rev-vdW-DF2 predicts that the band of the Si-O stretch of OH bonded to Si (mixed with the bend of OH bonded to Si; antisymmetric Si-O stretch of OH bonded to Si; 5 modes per cell) at the reacting site before the step Si-O-H* + HfCl4 → Si-O-HfCl3* + HCl (earlier: SiCl4 binds at O-H and loses Cl as HCl, then H2O replaces the grafted group's Cl with OH, releasing HCl (three times)) on α-cristobalite SiO$_2$(101) surface with 4.9 single silanol groups per nm² (1.6 nm² per periodic cell) has a mean bond length ⟨r⟩ of the stretching bonds of 1.644 Å.